Calculated properties

crystal  symmetry  case  theory  remark  result
monoclinic Ag3CoCu2(100) slab  C2/m  slab thickness = 8.2 Å  PBEsol+DMFT  -  largest persistent d-electron local moment in the paramagnet 1.293 μ_B; largest unscreened (instantaneous) d-shell local moment 1.707 μ_B; QP mass enhancement 3.554
tetragonal HgMgSe2(110) slab  I-42d  slab thickness = 10.6 Å  HSE12  -  conduction band minimum below the vacuum level 4.0 eV
monoclinic AsAuTe(100) slab  C2/m  slab thickness = 5.9 Å  MS0  -  computed bandgap 0.0 eV
tetragonal Fe4Pt(110) slab  I4/m  slab thickness = 13.8 Å  HISS  -  net spin moment 2.6 μ_B/atom
rhombohedral InSe3Y  R3m  atomically thin sheet, 3-layer  HSE06+D3(BJ)  doubtful: the run may have ended in a false, metastable or unconverged electronic or spin state  ionization potential 4.6 eV
tetragonal B2Fe3  P4/mbm  Ni dopant on a Fe site (Ni_Fe) (4-fold site), 1 out of 24  r2SCAN meta-GGA  -  substitutional energy 0.0 eV
Ga2Al3As3Sb2  Imm2  (100) surface, 6.2 Å film  DFT (PBEsol)  -  γ_surf 0.7 J/m2
tetragonal CaFeSn3(100) slab  I4mm  slab thickness = 9.4 Å  DFT (PBEsol)  doubtful: the cells may differ in a second way, such as a distortion that only some of them made, so their differences needn't come from the stated change  workfunction 4.0 eV